DFT results

formula & space group & system & functional & volume [Å3/atom] \\
\hline
AgLi2LaP2 & P-3m1 & +1.5% uniaxial strain along [0001] & PBEsol+D3(BJ) & 16.9 \\
Zn2IrSr & R3m, rhombohedral & biaxial ε∥ = -1.5%, (0001) plane & SG4 & 21.2 \\
Ti2Hf2O & P-3m1, trigonal & - & HSE06 & 16.4 \\
BTe & P-3m1, trigonal & - & PET-MAD-S 1.6+D3(BJ) (machine-learned potential) & 20.4 \\